First-principles data

Q: What does HSE06@PBE give for zinc(II) sulfide (P63mc)?
A: The theoretical band gap is 3.4 eV.
Experiment gives ZnS (phase not stated) a band gap of 3.66 eV (300 K).

Task: estimate the DFT-r2SCAN result for V2Ag5O6 (P-31m).
Answer: largest spin moment on one atom 1.050 μB

Task: estimate the PET-OMat-S (machine-learned potential) result for Ta4WN5 (P-6m2).
Answer: energy of formation -1.0 eV per atom

Task: estimate the revPBE result for Hf4Zr4C3N5 (Cm) (remark: doubtful: it includes the strain energy of another functional's geometry).
Answer: energy of formation -1.4 eV per atom

Task: estimate the DFT-PBE result for GaAlNP (P3m1).
Answer: density 3.736 g/cm³, mean distance to the nearest neighbour 2.070 Å, lattice constant a 3.533 Å, lattice constant c 17.48 Å and mean distance from the P site to its 4 nearest neighbours 2.296 Å

Q: What does SevenNet-0 (machine-learned potential) give for BaSrAl8 (Cmmm) (+1.6% uniaxial strain along [100]) (remark: without LO-TO splitting)?
A: The top optical phonon is 295 cm⁻¹.

Q: What does PBE0@PBE give for ordered InAl0.5Ga0.5O3 (Cm) (under biaxial strain of +0.75% in the (001) plane)?
A: The theoretical smallest direct gap is 4.508 eV.

Task: estimate the PET-OMAD-S (machine-learned potential) result for Mg4TiN4 (P-43m).
Answer: volume 12 Å³ per atom